Computed values

With Meep, on r2SCAN, we obtain for TaWS4 (No. 187) a wire-grid polarizer extinction ratio at 365 nm of 25.9 dB and an optical transmission through the wire-grid polarizer (WGP) at 365 nm of 67 %.